Formula & Space group & Method & Bulk modulus [GPa] \\
\hline
monoclinic tetrabromostannane & P2$_1$/c, monoclinic & r2SCAN+rVV10 & 8 \\
hexagonal TmPtSn & P$\bar{6}$2m, hexagonal & DFT (PBE) & 113 \\